DFT results

According to DFT (r2SCAN), tetragonal Al6CuTa (space group P4/mmm) has a phonon-limited resistivity at 300 K of 25 μΩ cm. At the DFT-PBEsol level, beta-Ga2O3 (space group C2/m) (-1.6% uniaxial strain along [100]) (remark: without LO-TO splitting) shows a top optical phonon of 734 cm-1. Experiment gives unstrained Ga2O3 (β, C2/m) a highest zone-centre phonon of 766.7 cm⁻¹ (298 K, Ag(10), highest Raman-active mode). At the DFT (r2SCAN) level, cubic CrRu2Zn (space group Fm-3m) (pressurized to 10 GPa) shows a lattice constant a of 5.840 Å, a density of 10.65 g/cm³, a mean distance to the nearest neighbour of 2.529 Å and a mean distance from the Cr site to its 8 nearest neighbours of 2.529 Å. At the hybrid DFT (HSE06) level, rhombohedral Al4InN2P3 (space group R3m) (remark: doubtful: it includes the strain energy of another functional's geometry) shows an energy of formation of -0.5 eV/atom.